| compound | case | functional | remark | result |
|---|---|---|---|---|
| hydroxylated wurtzite ZnO(0001) surface with a bridging OH density of 5.6 nm⁻² | reaction O-H* + WF6 → O-WF5* + HF (first ligand exchange), periodic surface cell, 1.08 nm² | r2SCAN+rVV10 | a more strongly bound state lies off this path; other bonds change too; the polar slab has an unscreened field | ΔE_ZPE of the intrinsic activation barrier (adsorbed state → TS) -0.08 eV; ZPE(adsorbed state before reaction) − ZPE(separated reactants) 0.09 eV |
| Al(111) with 0.9 Br per nm² on its terrace | etch step *Al + *Br → AlBr(g) (the Al is an adatom, and takes Br from the terrace), 1.10 nm² cell | r2SCAN+rVV10 | the saddle may be that of another motion | zero-point energy (ZPE) contribution to the barrier height, relative to the path's starting point 0.00 eV |
| H-covered silicon (001) surface with 2×1 periodicity, apart from the reaction site, containing one subsurface C atom just under the reaction site | reaction Ge2H6(g) → GeH3* + GeH3* (dissociative adsorption) at the two atoms of one dimer (bare Si and bare Si), periodic surface cell, 2.36 nm² | r2SCAN+rVV10 | - | ΔE_ZPE of the intrinsic activation barrier (adsorbed state → TS) 0.01 eV; zero-point energy correction to the transition-state energy relative to the separated reactants 0.02 eV; ZPE(adsorbed state before reaction) − ZPE(separated reactants) 0.01 eV; change in the product's energy relative to the separated reactants on including ZPE 0.04 eV |
| bare InP (001) slab with a mixed-dimer 2×4 reconstruction | reaction AsH3(g) → AsH2* + H* (dissociative adsorption; AsH2 goes to the In atom and H to the P atom) at the two atoms of one dimer (bare In and bare P), periodic surface cell, 2.77 nm² | r2SCAN+rVV10 | - | ΔE_ZPE of the intrinsic activation barrier (adsorbed state → TS) -0.09 eV; zero-point energy correction to the transition-state energy relative to the separated reactants -0.05 eV; ZPE(adsorbed state before reaction) − ZPE(separated reactants) 0.04 eV; change in the product's energy relative to the separated reactants on including ZPE 0.04 eV |
| OH-terminated amorphous SiO2 (4.1 OH/nm²) | reaction O-H* + SiH(NMe2)3 → O-SiH(NMe2)2* + HNMe2 (first ligand exchange), periodic surface cell, 1.45 nm² | r2SCAN+rVV10 | one patch of a glass that a learned potential made; the saddle covers only a later part of the step | ΔE_ZPE of the intrinsic activation barrier (adsorbed state → TS) 0.04 eV; zero-point energy correction to the transition-state energy relative to the separated reactants 0.08 eV |
| hydroxyl-covered α-Al2O3(0001) surface bearing 15.3 bridging OH groups nm⁻² | reaction O-H* + O-BCl2* → (O)2BCl* + HCl (later ligand exchange; following O-H* + BCl3 → O-BCl2* + HCl; the grafted B is bonded to one O of the surface), periodic surface cell, 1.37 nm² | r2SCAN+rVV10 | - | ΔZPE‡ -0.04 eV; ZPE correction to the reaction energy, with separated products as the final state -0.15 eV |
| bare Ru(0001) | reaction SiH2* → SiH* + H* (further dissociation; following SiH4 → SiH3* + H* and then SiH3* → SiH2* + H*; the grafted Si is bonded to three Ru of the surface), 1.01 nm² cell | r2SCAN+rVV10 | a ligand had already left the adsorbed group, unlike in the equation; the saddle may be that of another motion; the starting fragment isn't quite the equation's | ΔZPE‡ -0.05 eV |
| otherwise H-terminated Si(111) | reaction SiH4(g) → SiH3* + H* (dissociative adsorption) at two neighbouring top atoms (bare Si and bare Si), periodic surface cell, 1.15 nm² | r2SCAN+rVV10 | - | ΔE_ZPE of the intrinsic activation barrier (adsorbed state → TS) -0.03 eV; zero-point energy correction to the transition-state energy relative to the separated reactants -0.01 eV; ZPE(adsorbed state before reaction) − ZPE(separated reactants) 0.02 eV; change in the product's energy relative to the separated reactants on including ZPE 0.05 eV |
| otherwise bare Ge(001)-(2×1) strained −1.5% in plane | reaction SiH2* → SiH* + H* (decomposition of an adsorbed fragment; the group's H moves to a surface Ge atom that is bonded to its site) bridging neighbouring atoms of two dimers in one row (Ge and Ge), periodic surface cell, 2.48 nm² | r2SCAN+rVV10 | - | ΔZPE‡ -0.09 eV; ZPE contribution to the reaction energy ΔE -0.03 eV |
| otherwise H-passivated Si(001)-2×1 surface | reaction Si3H8(g) → Si2H5* + SiH3* (dissociative adsorption; Si2H5 goes to the Ge atom and SiH3 to the Si atom) at the two atoms of one dimer (bare Si and bare Ge), periodic surface cell, 2.36 nm² | r2SCAN+rVV10 | - | ΔE_ZPE of the intrinsic activation barrier (adsorbed state → TS) 0.01 eV; zero-point energy correction to the transition-state energy relative to the separated reactants 0.03 eV; ZPE(adsorbed state before reaction) − ZPE(separated reactants) 0.03 eV; change in the product's energy relative to the separated reactants on including ZPE 0.05 eV |
| bare Cu(110) | etch step HF(g) → F (on 2 Cu) + H (on 3 Cu) (HF breaking its H-F bond), 1.08 nm² cell | r2SCAN+rVV10 | - | change in zero-point energy from the adsorbed state to the transition state -0.16 eV; zero-point energy correction to the transition-state energy, relative to the separated reactants -0.14 eV; ZPE correction to E_ads before reaction 0.02 eV; zero-point correction to ΔEr, infinitely separated reactants to product -0.04 eV |
| β-Si3N4(0001) terminated with 6.0 NH2/nm² and 6.0 NH/nm² | etch step (*N)2SiF2 + H(g) → (*N)SiHF2 + *N• (H• breaking the Si-N back bond, from the Si side; once the site has reacted with 1 HF; the site also has a dative bond to *NH2), 1.50 nm^2 surface supercell | r2SCAN+rVV10 | - | change in zero-point energy from the adsorbed state to the transition state 0.04 eV; zero-point energy correction to the transition-state energy, relative to the separated reactants 0.17 eV; ZPE correction to E_ads before reaction 0.13 eV; zero-point correction to ΔEr, infinitely separated reactants to product 0.20 eV |
| (0001) surface of GaN, hydrogen-terminated away from the reaction site | reaction NH2* + H* → NH3(g) (recombinative desorption) at two neighbouring top atoms (Al-NH2 and Ga-H), 0.75 ML H coverage, 1.05 nm² surface cell | r2SCAN+rVV10 | - | ΔZPE‡ -0.04 eV; ZPE correction to the reaction energy, with separated products as the final state 0.01 eV |
| clean (101) surface of anatase TiO2 | etch step *TiF + HF(g) → *TiF-F + H (on 1 O) (HF splitting its H-F bond; once the site has reacted with 1 HF), 1.16 nm^2 surface supercell | r2SCAN+rVV10 | - | change in zero-point energy from the adsorbed state to the transition state -0.03 eV; zero-point energy correction to the transition-state energy, relative to the separated reactants 0.05 eV; ZPE correction to E_ads before reaction 0.08 eV; zero-point correction to ΔEr, infinitely separated reactants to product 0.09 eV |
| Ir(111) with a terrace F coverage of 1.0 nm⁻² | etch step *IrF + *F → IrF2(g) (the Ir is an adatom, and takes F from the terrace), 1.02 nm^2 surface supercell | r2SCAN+rVV10 | a structure isn't fully relaxed | zero-point energy correction to the barrier height -0.01 eV |
| clean GaAs(001) β2(2×4) | reaction SiH4(g) → SiH3* + H* (dissociative adsorption) at the two atoms of one dimer (bare As and bare As), at a top dimer, A_cell = 2.55 nm² | r2SCAN+rVV10 | - | ΔE_ZPE of the intrinsic activation barrier (adsorbed state → TS) -0.08 eV; zero-point energy correction to the transition-state energy relative to the separated reactants -0.05 eV; ZPE(adsorbed state before reaction) − ZPE(separated reactants) 0.04 eV; change in the product's energy relative to the separated reactants on including ZPE 0.03 eV |
| Nb(110) with a terrace F coverage of 3.3 nm⁻² | etch step *NbOF2 + *F → NbOF3(g) (the Nb is an adatom, and takes F from the terrace), 1.23 nm^2 surface supercell | r2SCAN+rVV10 | its electronic state is in doubt | zero-point energy correction to the barrier height -0.01 eV; ZPE correction to ΔEr to the separated products 0.00 eV |
| otherwise bare Si0.25Ge0.75(001)-2×1 | reaction H* + H* → H2(g) (recombinative desorption) at the two atoms of one dimer (Si-H and Si-H), periodic surface cell, 2.51 nm² | r2SCAN+rVV10 | one random arrangement of the alloy | ΔZPE‡ -0.11 eV; ZPE correction to the reaction energy, with separated products as the final state -0.16 eV |
| GaN(10-10) with full NH2 coverage of the surface Ga sites and full H coverage of the surface N sites (one per site) | reaction N-GaMe2* + NH3 → N-GaMe(NH2)* + CH4 (co-reactant's ligand exchange; following N-H* + GaMe3 → N-GaMe2* + CH4; the grafted Ga is bonded to one N and one NH2 of the surface), periodic surface cell, 0.99 nm² | r2SCAN+rVV10 | - | ΔE_ZPE of the intrinsic activation barrier (adsorbed state → TS) -0.16 eV; zero-point energy correction to the transition-state energy relative to the separated reactants -0.08 eV; ZPE(adsorbed state before reaction) − ZPE(separated reactants) 0.08 eV; zero-point vibrational contribution to the energy of reaction, from isolated reactants to isolated products -0.01 eV |
| hydroxylated monoclinic HfO2(-111) with 2.3×10¹⁴ cm⁻² terminal and 2.3×10¹⁴ cm⁻² bridging OH groups | reaction O-H* + Hf(OMe)4 → O-Hf(OMe)3* + MeOH (first ligand exchange), periodic surface cell, 1.31 nm² | r2SCAN+rVV10 | - | ΔE_ZPE of the intrinsic activation barrier (adsorbed state → TS) -0.07 eV; zero-point energy correction to the transition-state energy relative to the separated reactants -0.01 eV; ZPE(adsorbed state before reaction) − ZPE(separated reactants) 0.06 eV; zero-point vibrational contribution to the energy of reaction, from isolated reactants to isolated products -0.02 eV |
| H-covered silicon (001) surface with 2×1 periodicity, apart from the reaction site, containing one subsurface Sb atom just under the reaction site | reaction B2H6(g) → BH3* + BH3(g) (dissociative adsorption) at the two atoms of one dimer (bare Si and bare Si), periodic surface cell, 2.36 nm² | r2SCAN+rVV10 | the saddle covers only part of the step | ΔE_ZPE of the intrinsic activation barrier (adsorbed state → TS) -0.11 eV; zero-point energy correction to the transition-state energy relative to the separated reactants -0.09 eV |